Computed values

* C₁₃H₁₁N₃O₅ (P2₁): r2SCAN + SOC valence-band spin splitting 0.00 meV, conduction-band spin splitting Δc 0.00 meV
* LiCa₂CuH₆ (Fm3̄m): r2SCAN + SOC valence-band spin splitting 0.00 meV, valence-band spin-splitting strength αv 0.00 eV Å, conduction-band spin splitting Δc 0.00 meV, linear spin-splitting coefficient of the conduction band 0.00 eV Å
* Tl₂TeI₂Br₄ (I4/m): r2SCAN + SOC valence-band spin splitting 0.00 meV, valence-band spin-splitting strength αv 0.00 eV Å, conduction-band spin splitting Δc 0.00 meV, linear spin-splitting coefficient of the conduction band 0.00 eV Å
* K₂ReO₃ (P6₃/mcm): r2SCAN + SOC valence-band spin splitting 0.00 meV, valence-band spin-splitting strength αv 0.00 eV Å, conduction-band spin splitting Δc 0.00 meV, linear spin-splitting coefficient of the conduction band 0.00 eV Å
* Ge₃P₄ (P4̄3m): r2SCAN + SOC valence-band spin splitting 4 meV, conduction-band spin splitting Δc 0.00 meV
* Rb2LaYS4 (P2/m): r2SCAN + SOC valence-band spin splitting 0.00 meV, valence-band spin-splitting strength αv 0.00 eV Å, conduction-band spin splitting Δc 0.00 meV, linear spin-splitting coefficient of the conduction band 0.00 eV Å
* In₃AsO₇ (C222₁): r2SCAN + SOC valence-band spin splitting 0.00 meV, conduction-band spin splitting Δc 0.00 meV
* MgAl₂GeN₄ (I4̄2m): r2SCAN + SOC valence-band spin splitting 0.00 meV, conduction-band spin splitting Δc 0.00 meV
* CsCaInS₃ (Cmcm): r2SCAN + SOC valence-band spin splitting 0.00 meV, valence-band spin-splitting strength αv 0.00 eV Å, conduction-band spin splitting Δc 0.00 meV, linear spin-splitting coefficient of the conduction band 0.00 eV Å
* Ag₂B₂Se₃S (C2): r2SCAN + SOC valence-band spin splitting 43 meV, valence-band spin-splitting strength αv 0.48 eV Å, conduction-band spin splitting Δc 0.00 meV, linear spin-splitting coefficient of the conduction band 0.07 eV Å
* Ba₂CdCl₆ (P2₁/c): r2SCAN + SOC valence-band spin splitting 0.00 meV, valence-band spin-splitting strength αv 0.00 eV Å, conduction-band spin splitting Δc 0.00 meV, linear spin-splitting coefficient of the conduction band 0.00 eV Å
* CsPdCl₃ (Ibam): r2SCAN + SOC valence-band spin splitting 0.00 meV, valence-band spin-splitting strength αv 0.00 eV Å, conduction-band spin splitting Δc 0.00 meV, linear spin-splitting coefficient of the conduction band 0.00 eV Å